First-principles data

1. amorphous phase of In-Ga-Zn-O with 1:4:1 cation stoichiometry, Ga atom (bonded to 4 O; 3.12 Å from the defect) at interstitial H (charge +1; as a hydroxyl; nearest metals Ga at 2.5 Å, Ga at 2.5 Å, Ga at 2.8 Å, Ga at 2.8 Å and In at 3.0 Å): r2SCAN meta-GGA (remark: not checked against measurements; a learned potential made the glass; without the cell's charged background, about 0.2 eV higher per unit of positive charge; with the core hole its sign may differ) Ga 1s BE shift (initial state only) vs. mean Ga BE of the defect-free film -0.34 eV, initial-state chemical shift of the Ga 1s XPS binding energy from the same atom's defect-free value 0.11 eV
2. amorphous In-Ga-Zn oxide (In:Ga:Zn = 2:1:1), Ga atom (bonded to 4 O; 1.80 Å from the defect) at an O vacancy (charge +2; the missing O was bonded to 2 Ga and 1 Zn; nearest metals Ga at 1.8 Å, Zn at 1.9 Å, Ga at 2.7 Å, Ga at 2.7 Å and Ga at 3.4 Å): r2SCAN meta-GGA (remark: not checked against measurements; a learned potential made the glass; without the cell's charged background, about 0.2 eV higher per unit of positive charge; with the core hole its sign may differ) Ga 1s BE shift (initial state only) vs. mean Ga BE of the defect-free film 0.27 eV, initial-state chemical shift of the Ga 1s XPS binding energy from the same atom's defect-free value 0.16 eV